{"compound": "barytocalcite barium calcium carbonate", "system": "Ca-site Li (Li_Ca)", "method": "r2SCAN with HSE06 band edges", "remark": "further charges may be stable", "unpaired electrons (charge 0)": 1, "unpaired electrons (charge -1)": 0.00}
{"compound": "BaIr2P2", "space_group": "I4/mmm", "system": "(0 0 1) facet, top layer half a plane of Ba, then P", "method": "r²SCAN", "surface energy [J/m²]": 0.67}
{"compound": "LaCrTeO6", "space_group": "P-31c", "system": "neutral vacant Cr site (Va_Cr), Cr-rich", "method": "r2SCAN+U", "formation energy [eV]": 8.67}
{"compound": "Cu4CdZnSn2S8", "space_group": "P-42m", "system": "antisite Zn on the Cu sublattice (Zn_Cu), at the allowed chemical potentials that minimize its formation energy", "method": "r2SCAN with HSE06 band edges", "formation energy with Fermi level in mid gap [eV]": 0.32}